* low-density amorphous InGaZnO4 (5.53 g/cm³), O atom (bonded to 3 In and 1 Zn; 2.69 Å from the defect) at an O vacancy holding two H (charge 0; as two H on metals; the missing O was bonded to 3 In and 1 Ga; nearest metals Ga at 1.9 Å, In at 2.3 Å, In at 2.4 Å, In at 2.8 Å and Zn at 3.3 Å): r²SCAN (remark: not checked against measurements; a learned potential made the glass; includes a lasting rearrangement of the glass; with the core hole its sign may differ) initial-state O 1s core-level binding energy shift relative to the O average in the defect-free film 0.12 eV, initial-state O 1s core-level binding energy shift relative to the same atom in the defect-free structure 0.15 eV
* MgO (space group Fm-3m), F on O's site next to interstitial H, charge +1, spin 1/2, about C3v symmetry, nucleus: O with 1 H at 1.92 Å and 6 Mg at 2.08 to 2.16 Å, 1.92 Å from the atom with the most spin, mean of 3 alike: HSE06 (remark: this charge is never the stable one) ¹⁷O HFC principal value Aii (lowest in magnitude) -56.0 MHz, intermediate-magnitude principal value of the ¹⁷O hyperfine tensor -56.0 MHz, principal component of A(¹⁷O) with the largest absolute value -122 MHz, core contribution to the ¹⁷O Fermi contact term 17.7 MHz
* gaseous Co(CO)2(NO)(NMe3), name: dicarbonyl(nitrosyl)(trimethylamine)cobalt: ωB97X-D3(BJ) angle N-Co-N 110 deg
* benzotriazole adsorbed on bare monoclinic HfO2(-111), coverage 0.76 per nm², reacted: split into C6H4N3 (on Hf) and H (on O), 1 N-H bond opened: RPBE-D3//r2SCAN+rVV10 (remark: other products may be lower) reactive adsorption energy relative to the gas-phase molecule (negative = exothermic) -2.05 eV
* Co_Ni at the Σ5 (210)[001] STGB of CsCl-type NiAl, substituting for Ni 2.7 Å from the boundary plane, one solute atom per 0.73 nm²: r²SCAN (remark: not checked against measurements) solute binding energy relative to a substitutional site in bulk NiAl, negative if bound 0.02 eV
* (0001)-oriented β-Si3N4 with 6.0 NH2 and 6.0 NH surface species per nm², band of the wag of NH2 bonded to Si (mixed with the bend of NH bonded to two Si; one mode per cell) at the reacting site after the step Ru(chd)(CO)3 → Ru(chd)(CO)2* + CO (chd = 1,3-cyclohexadiene), 1.5 nm² cell: PBEsol (remark: not checked against measurements; the product may have lower forms; less sure, as it couples to atoms that were held) per-cell infrared absorption intensity for light polarized normal to the surface 5.2 km/mol
* zinc-blende BN, C–S complex (C_N–S_N), charge +1, spin 1/2, about Cs symmetry, nucleus: B with 3 N at 1.56 to 1.59 Å and 1 C at 1.57 Å, 1.57 Å from the atom with the most spin, mean of 2 alike: PBEsol on HSE06 geometries ¹¹B Fermi contact term A_iso -7.30 MHz, axial part b of the boron-11 hyperfine tensor (where A∥ = a + 2b) 1.02 MHz, CQ(¹¹B) -1.37 MHz, local spin population from Voronoi analysis 0.001 electrons
* trisilylamine adsorbed on bare wurtzite ZnO(10-10), coverage 0.75 per nm², reacted: split into Si3NH7 (on O) and 2 × H (on Zn), 2 Si-H bonds opened: HSE06-D3//r2SCAN+rVV10 (remark: not checked against measurements; other products may be lower) reactive adsorption energy relative to the gas-phase molecule (negative = exothermic) -3.65 eV
* pristine (10-10) face of AlN, ordered monolayer of the carboxylic acid C12H24O2 (R-COOH → RCOO* + H*, R = undecyl, H* on a surface anion), 2.59 molecules per nm², 2 per cell: rev-vdW-DF2 (remark: not checked against measurements) average reaction energy per adsorbate (uncoated surface and gas as reference, negative = favourable) -5.28 eV, energy change per unit area on reaction of the gas with the uncoated surface (negative if energy is released) -13.7 eV/nm²
* the W vacancy on Si-terminated C11b WSi2(112), top atoms shifted to the lowest form found in the cut's own cell: r²SCAN (remark: this method missed its lab check on pure metals' adatoms; its lowest form is Si vacancy plus W vacancy plus Si adatom; a lower path may exist; may depend on the cell's size; this form of the face wouldn't be stable in equilibrium) migration barrier parallel to [11-1] 4.55 eV, Em along [11-1] (from the lowest metastable state on the path) 4.08 eV, migration barrier across [11-1] 4.49 eV, migration energy perpendicular to [11-1] referenced to the lowest metastable state on the path 4.02 eV
* ZnO:Y (P6_3mc, N_Y = 5.9×10²⁰ cm⁻³, substitutional on 1.39% of the Zn sublattice), periodic array of neutral dopants, at the undoped r2SCAN lattice, no spin-orbit coupling: TASK on r2SCAN geometries (remark: not checked against measurements) penetration of the Fermi level into the conduction band of the impurity-free host with as many electrons in a uniform positive background 0.793 eV
* the gas-phase protolysis AlH(CH3)F + HF → AlHF2 + CH4: ωB97M-V//ωB97X-D3(BJ) Eckart tunneling correction factor for the highest transition state at 100 °C 1, Eckart tunneling correction factor for the highest transition state at 200 °C 1, Eckart tunneling correction factor for the highest transition state at 300 °C 1, Eckart tunneling correction factor for the highest transition state at 400 °C 1
* β-Ga2O3 (space group C2/m), F–Mg complex (F_O–Mg_Ga), charge +1, spin 1/2, on the O site with 3 Ga at a mean 1.91 Å and the Ga site with 6 O at a mean 2.00 Å, about C1 symmetry, nucleus: O with 3 Ga at 1.84 to 1.97 Å, 3.04 Å from the atom with the most spin: PBEsol on HSE06 geometries isotropic part of the ¹⁷O hyperfine tensor -4.43 MHz, uniaxial hyperfine constant b of the oxygen-17 nucleus (A∥ = a + 2b) -8.94 MHz, CQ(¹⁷O) 3.95 MHz, local spin population from Voronoi analysis 0.057 electrons
* SiH3N(CH3)2* dissociation into SiH2N(CH3)2* and H* on Si-terminated NbSi2(10-12) with 6.5 preadsorbed Br atoms per nm², 1.53 nm² cell: harmonic transition-state theory on r2SCAN+rVV10//rev-vdW-DF2 (remark: the same calculation in rev-vdW-DF2 missed its lab check on clean surfaces' barriers; the surface itself rearranges; the layer rearranges into a higher form than its reference, and a lower one may exist; getting through the layer probably has a higher barrier; may be too fast, as any rise to the separated fragments isn't counted) decadic logarithm of the forward rate coefficient in s⁻¹ at 200 °C 3.9, decadic logarithm of the forward rate coefficient in s⁻¹ at 300 °C 4.8, decadic logarithm of the forward rate coefficient in s⁻¹ at 400 °C 5.4, common logarithm of the reaction probability per surface collision from the gas phase at 300 °C, layer blocking not included -7.9
* amorphous indium-gallium oxide (1:2 In:Ga), O vacancy (charge +1; the missing O was bonded to 1 In and 2 Ga; nearest metals Ga at 2.0 Å, In at 2.0 Å, Ga at 2.5 Å, Ga at 3.0 Å and Ga at 3.4 Å): LAK on r2SCAN geometries (remark: not checked against measurements; a learned potential made the glass; this form is never the stable one in HSE06) root-mean-square width of the entire electron spin resonance spectrum arising from indium, gallium and hydrogen hyperfine interactions 341.1 mT, standard deviation σ of the entire In, Ga and H hyperfine pattern in ESR after removing the nucleus with the largest contribution 18.4 mT, effective fraction of the ~180-atom cell over which the spin is delocalised (participation ratio) 0.039
* α-Al2O3 (space group R-3c), Y on Al's site next to Zr on Al's site, charge +1, atom: Zr with 6 O at 2.00 to 2.12 Å, part of the defect: r2SCAN ΔSCF (remark: such values missed their lab check, which had only other elements) Zr 3d XPS chemical shift vs. Zr on the Al site (q = +1) -0.19 eV, Zr 3d initial-state CLS vs. Zr_Al (q = +1) -0.20 eV, final-state contribution to the Zr 3d core-level shift relative to Zr on the Al site in charge state +1 0.01 eV
* heavily doped BP (F-43m) with 1.56% substitution of P by S ([S] = 6.7×10²⁰ cm⁻³), periodic array of neutral dopants, at the undoped r2SCAN lattice, no spin-orbit coupling: LAK on r2SCAN geometries (remark: not checked against measurements) penetration of the Fermi level into the conduction band of the impurity-free host with as many electrons in a uniform positive background 0.188 eV
* vitreous La2O3, reaction La-O + H2O → La-OH + H-O of one molecule with one La-O bond, lowest found in a search over such bonds: PBE0-D3(BJ) on r2SCAN+rVV10 geometries (remark: the same calculation in r2SCAN+rVV10 missed its lab check on reaction energies; a learned potential made the glass; the search is unsure in glasses with a metal; the attacked bond doesn't fully break) energy of the product minus that of the free molecule plus the empty glass -2.18 eV
* macedonite (PbTiO3), interstitial Mn atom (Mn_i), with the pure elements as reservoirs: HSE06 (remark: a lower state may be missing; a hybrid suits this metal reservoir poorly; not checked against measurements) formation energy (EF = Eg/2) -0.74 eV, equilibrium charge state for a mid-gap Fermi level 3 e, energy of formation for net charge +3 with the electron chemical potential at the VBM -5.41 eV, energy of formation for net charge +2 with the electron chemical potential at the VBM -3.51 eV, energy of formation for net charge +1 with the electron chemical potential at the VBM -0.70 eV
* V_Ge center in the near-interface region of SiO2-on-Si0.75Ge0.25(110) with Si0.75Ge0.25 strained in plane to Si, 8.7 Å into the Si0.75Ge0.25 from interface 1, at a site bonded to 2 Ge + 2 Si: HSE06 (remark: one site in one model) total spin magnetic moment (q = -3) 1 μ_B, closest Si···Ge approach across the vacancy at charge state -3 3.10 Å, Hirshfeld spin on the main spin-bearing atom, Si, q = -3 0.28 μ_B
* Si–C bond cleavage in the SiC or SiCO cluster model SiF3-C(SiH3)3 by HF2⁻ in aqueous solution, 3 further explicit waters, etchant at 1 mol/L, associative path: r2SCAN-D4/SMD//B3LYP-D4 (remark: this method missed its lab check; the change with temperature is unreliable; rough, as its top isn't a saddle) log10 k (Eyring, per bond, k in s⁻¹, 80 °C, 1 M etchant) 1.6
* ZrC (space group Fm-3m), Re migration by the interstitial mechanism: PBEsol on r2SCAN geometries (remark: not checked against measurements) Em (3D) 0.26 eV, dissolution energy of Re at the rate-limiting saddle point (reference: bulk rhenium) 9.32 eV
* the gas-phase protolysis Ti(N(CH3)2)3Cp + N2H4 → Ti(N(CH3)2)2(NH2NH)Cp + HN(CH3)2: transition-state theory with Eckart tunneling on r2SCAN-D4//ωB97X-D3(BJ) (remark: the same calculation in ωB97M-V missed its lab check on rates) log10 of the high-pressure-limit rate constant (cm³ molecule⁻¹ s⁻¹) at 100 °C -24.7, log10 of the high-pressure-limit rate constant (cm³ molecule⁻¹ s⁻¹) at 200 °C -23.0, log10 of the high-pressure-limit rate constant (cm³ molecule⁻¹ s⁻¹) at 300 °C -21.8, log10 of the high-pressure-limit rate constant (cm³ molecule⁻¹ s⁻¹) at 400 °C -21.0
* gas-phase reaction MoO2Br2 + Si(OH)3(Si(OH)3) → MoO2(Si(OH)3)Br + SiBr(OH)3, second reactant: a molecular model of an oxygen vacancy, which is an Si-Si bond; surface modeled: silica: transition-state theory with Eckart tunneling on r2SCAN-D4//ωB97X-D3(BJ) (ωB97X-V for some structures) (remark: not checked against measurements; another of the model's groups binds in the highest saddle, which may lie too low; a far lower saddle may exist; another path may be far faster) log10 of the high-pressure-limit rate constant (cm³ molecule⁻¹ s⁻¹) at 100 °C -29.4, log10 of the high-pressure-limit rate constant (cm³ molecule⁻¹ s⁻¹) at 200 °C -26.9, log10 of the high-pressure-limit rate constant (cm³ molecule⁻¹ s⁻¹) at 300 °C -25.2, log10 of the high-pressure-limit rate constant (cm³ molecule⁻¹ s⁻¹) at 400 °C -24.0